| Formula | System | Theory | Remark | Result |
|---|---|---|---|---|
| bare alpha-Al$_2$O$_3$ (0001) | Ta atom (bonded to 5 F, and to 3 O of the surface) of intact adsorbed TaF5, surface concentration Γ = 0.73 nm⁻² | HSE06 ΔSCF on r²SCAN+rVV10 geometries | not checked against measurements; less sure, as electrons probably drifted into a level that the hole pulls down; less sure for a transition metal in a compound | core-level Ta 4f7/2 binding-energy shift (relative to Ta bonded to 5 F in gaseous TaF5) -2.65 eV |
| uncovered, distorted (100) face of TaN in its cubic phase | surface Ta atom (bonded to 5 N and H, and to C of the adsorbate; 0.7 Å below the adsorbate-free surface's top heavy atom) beside intact adsorbed Pt(MeCp)Me3, surface concentration Γ = 0.65 nm⁻² | RPBE ΔSCF on r²SCAN+rVV10 geometries | its lab check passed, but had no case like this; the thin slab distorts; the surface is metastable, as it has a lower form; partly dissociated, with a bond stretched by over 18%; the slab is probably too thin, so it may be 0.4 eV off | core-level Ta 4f7/2 binding-energy shift (relative to the substrate's own line) -0.02 eV |